DFT results

Formula	Space group	Theory	Volume [Å³ per atom]
KAlSnO4	I-4	PBEsol+D3(BJ)	16.8
hexagonal LaZnSi	No. 194	PET-OMat-S (machine-learned potential)	22.6
orthorhombic HfTi<sub>3</sub>Zr<sub>4</sub>N<sub>2</sub>	No. 69	GGA-PBEsol	16.4
orthorhombic AgAl<sub>7</sub>	No. 69	GGA-PBEsol	16.3
rhombohedral NiPt<sub>3</sub>Au<sub>4</sub>	No. 166	GGA-PBEsol	15.5
tetragonal AlP	No. 136	GGA-PBEsol	21.4
tetragonal NbHfCN	No. 119	r2SCAN+SOC	11.5
tetragonal MgPt<sub>2</sub>In	No. 139	r2SCAN meta-GGA	16.5